Simulation summary

Nb2Ni3Ga (0001) (space group P63/mmc, No. 194) by r2SCAN meta-GGA (remark: on (0001), next to Nb) -> dissociation barrier of adsorbed H2S (r2SCAN) 0.13 eV, ETS for H2S dissociation in r2SCAN -0.592 eV
YCd2Sn (0 0 1) (space group P4/mmm, No. 123), slab: large by RPBE -> COOH adsorption energy (RPBE) -1.02 eV, HCOO adsorption energy (RPBE) -2.82 eV, ΔE_COOH* − ΔE_HCOO* calculated with RPBE 1.806 eV
La2NiAl6Si4 (space group R-3m) by r2SCAN meta-GGA -> cell volume per atom 20.1 Å3/atom
Co2PdTe6 (space group P-31m, No. 162) by r2SCAN+rVV10 -> theoretical density 7.91 g/cc, energy above the convex hull of competing phases 7 meV atom⁻¹, E_coh per atom 3.51 eV/atom, electronic DOS g(EF) 0.45 per eV per atom
PmMn2O6 (space group P-31m, No. 162) by r2SCAN meta-GGA (remark: 4f moments left out) -> maximum local magnetic moment 2.26 μ_B, volume magnetization μ0M 0.55 T, absolute spin polarisation at the Fermi level 100 %, energy advantage of parallel spin alignment over the best alternative arrangement 10 meV per magnetic atom
KLaSiS4 (space group P21, No. 4) by r2SCAN meta-GGA -> vertical energy gap from the conduction band edge to the next band up 0.43 eV, minimum splitting between the top two valence bands near the VBM 0.11 eV, effective hole mass mh* along the direction of smallest mass 0.36 m₀, absolute VBM offset between spin channels 0.00 eV, separation ΔE between the top valence band and the next lower band at the hole band edge 0.26 eV
Rb2LiPO4 (space group Cmc21, No. 36) by HSE06 hybrid DFT -> calculated minimum direct band gap 6.38 eV, calculated band gap in the presence of spin-orbit coupling 6.35 eV
HgZn2Se3 (space group Cc) by r2SCAN+rVV10 -> formation energy per atom -0.62 eV/atom
LuBiO4 (1 1 -1) (space group P2/c, No. 13) by r2SCAN meta-GGA -> surface energy 0.96 J m⁻²
Re2B3 (10-11) (space group P63/mmc, No. 194) by r2SCAN meta-GGA -> surface energy 3.64 J m⁻²
FePd3 (space group I4/mmm) by r2SCAN meta-GGA -> cell volume per atom 14.4 Å3/atom
ScInTe3 (space group Cmc21, No. 36) by r2SCAN meta-GGA -> minimum site-exchange energy of two unlike atoms 1.00 eV
ScPd5Sn (1 0 1) (space group P4/mmm, No. 123) by r2SCAN meta-GGA -> work function Φ 4.44 eV
LaRuSi2 (space group P21/m, No. 11), neutral vacant silicon site, Si-rich by r2SCAN meta-GGA -> formation enthalpy 2.34 eV
ScMo2Al4 (1 1 0) (space group I4/mmm, No. 139) by r2SCAN meta-GGA -> surface energy 1.89 J m⁻²
Mn3Al (space group I4/mmm), neutral Mn vacancy, Mn-rich by r2SCAN meta-GGA -> formation enthalpy 1.79 eV